Q: What does HSE06 give for Cs₂TlCl₃ [No. 71]?
A: The ΔH_f is -1.75 eV atom⁻¹.

Task: estimate the PBEsol result for LaRhNiGa₂ [No. 119].
Answer: ΔH_f -0.65 eV atom⁻¹

Q: What does HSE06 give for NbWSe₄ [No. 10] (remark: doubtful: it includes the strain energy of another functional's geometry)?
A: The ΔH_f is -0.59 eV atom⁻¹.

Task: estimate the PBEsol result for VTi₂SiC₄ [No. 156].
Answer: ΔH_f -0.05 eV atom⁻¹

Task: estimate the r2SCAN result for HgZn₄Te₃S₂ [No. 1].
Answer: ΔH_f -0.60 eV atom⁻¹

Task: estimate the PBEsol+D3(BJ) result for ordered CdS₀.₈Se₀.₂ [No. 160] (remark: doubtful: it includes the strain energy of another functional's geometry).
Answer: ΔH_f -0.60 eV atom⁻¹

Task: estimate the r²SCAN+rVV10 result for Hf₆VMoSi₄ [No. 12] (remark: doubtful: it includes the strain energy of another functional's geometry).
Answer: ΔH_f -0.48 eV atom⁻¹

Q: What does rVV10 give for InScB₂Sb₄ [No. 121] (remark: doubtful: it includes the strain energy of another functional's geometry)?
A: The ΔH_f is 0.28 eV atom⁻¹.

Q: What does LDA give for Ti3TaIn2 [P4/mmm] (remark: doubtful: it includes the strain energy of another functional's geometry)?
A: The ΔH_f is -0.18 eV atom⁻¹.

Task: estimate the PBEsol result for Li₂GeSe₃ [No. 9].
Answer: ΔH_f -0.76 eV atom⁻¹

Task: estimate the SCAN result for BaTiNiAs₂ [No. 119] (remark: doubtful: it includes the strain energy of another functional's geometry).
Answer: ΔH_f -1.02 eV atom⁻¹

Task: estimate the r2SCAN result for Nb₄ZnC₂P [No. 187].
Answer: ΔH_f -0.70 eV atom⁻¹